Calculated properties

amorphous silicon-carbon-hydrogen (53 at.% Si, 33 at.% C and 14 at.% H, 2.418 g/cc)
functional: r2SCAN+rVV10
remark: a learned potential made the glass
Young's modulus: 158 GPa
mean bond length: 2.017 Å
energy of formation ΔEf: 0.194 eV atom⁻¹
pressure P: -2.0 GPa

amorphous Si-N-B-C (24 at.% N, 15 at.% B and 14 at.% C, balance Si, 2.261 g/cc)
functional: r2SCAN+rVV10
remark: a learned potential made the glass
Young's modulus: 149 GPa
mean bond length: 1.917 Å
energy of formation ΔEf: -0.233 eV atom⁻¹
pressure P: -5.0 GPa

amorphous B70Si30 oxide
functional: r2SCAN+rVV10
remark: a learned potential made the glass
Young's modulus: 32.4 GPa
mean cationic coordination number ⟨CN⟩: 3.30
mean bond length: 1.458 Å
energy of formation ΔEf: -2.66 eV atom⁻¹

amorphous boron-nitrogen-hydrogen (41 at.% B, 30 at.% N and 29 at.% H, 2.492 g/cc)
functional: r2SCAN+rVV10
remark: a learned potential made the glass
Young's modulus: 317 GPa
average number of nearest neighbors per atom: 3.98
mean bond length: 1.578 Å
energy of formation ΔEf: -0.490 eV atom⁻¹
pressure P: 13 GPa

amorphous C-Si-B (26 at.% Si and 8 at.% B, balance C, 2.548 g/cc)
functional: r2SCAN+rVV10
remark: a learned potential made the glass
Young's modulus: 253 GPa
mean bond length: 1.738 Å
energy of formation ΔEf: 0.425 eV atom⁻¹
pressure P: -1.8 GPa

amorphous Si78C22 at 2.225 g/cm³
functional: r2SCAN+rVV10
remark: a learned potential made the glass
Young's modulus: 121 GPa
mean bond length: 2.192 Å
energy of formation ΔEf: 0.307 eV atom⁻¹
pressure P: -5.4 GPa

amorphous C60Si40 at 2.252 g/cm³
functional: r2SCAN+rVV10
remark: a learned potential made the glass
Young's modulus: 187 GPa
mean bond length: 1.850 Å
energy of formation ΔEf: 0.460 eV atom⁻¹
pressure P: -7.1 GPa

amorphous Si-C (13 at.% C, balance Si, 2.356 g/cc)
functional: r2SCAN+rVV10
remark: a learned potential made the glass
Young's modulus: 126 GPa
mean bond length: 2.263 Å
energy of formation ΔEf: 0.286 eV atom⁻¹
pressure P: -2.5 GPa